Calculated properties

r2SCAN run on Ba2PbSbO6 (R-3) finished: 555 nm reflectivity contrast between light polarizations = 1 points
r2SCAN run on CsCu3Se3 (Pm-3n) finished: 555 nm reflectivity contrast between light polarizations = 0 points
r2SCAN run on Ba₈Pb₂Sn₃Sb₃O₂₄ (Pm-3m, no. 221), wavelength: 555, thickness: 200 finished: 555 nm reflectivity contrast between light polarizations = 0 points
r2SCAN run on TlNi₈F₂₄ (thallium nickel fluoride) (Pm-3, no. 200), wavelength: 555, thickness: 200 finished: 555 nm reflectivity contrast between light polarizations = 0 points
r2SCAN run on YSnSe₃ (yttrium tin selenide) (Imm2, no. 44) finished: 555 nm reflectivity contrast between light polarizations = 14 points
r2SCAN run on KBa₅Bi₆O₁₈ (potassium barium bismuth oxide) (P3, no. 143) finished: 555 nm reflectivity contrast between light polarizations = 1 points
r2SCAN run on CaTm₅MgS₈ (calcium thulium magnesium sulfide) (Immm, no. 71) finished: 555 nm reflectivity contrast between light polarizations = 6 points
r2SCAN run on CaZr₃N₄ (calcium zirconium nitride) (Pm-3m, no. 221) finished: 555 nm reflectivity contrast between light polarizations = 0 points
r2SCAN run on Cs₈Sb (cesium antimonide) (I4/m, no. 87) finished: 555 nm reflectivity contrast between light polarizations = 11 points
r2SCAN run on Mg₁₄GeO₁₃ (R-3m, no. 166) finished: 555 nm reflectivity contrast between light polarizations = 18 points
r2SCAN run on YMg₃Hf₁₂C₄N₁₂ (Im-3m, no. 229) finished: 555 nm reflectivity contrast between light polarizations = 0 points
r2SCAN run on titanium(III) oxyfluoride (TiOF) (P4/mmm, no. 123) finished: 555 nm reflectivity contrast between light polarizations = 72 points